Calculated properties

rhombohedral CoCdSe₂ (R3m, no. 160)
functional: LDA
heat of formation: -0.05 eV/atom

monoclinic ordered PdGe₀.₂₅Si₀.₇₅ (Pm, no. 6)
functional: PET-OMat-S (machine-learned potential)
heat of formation: -0.50 eV/atom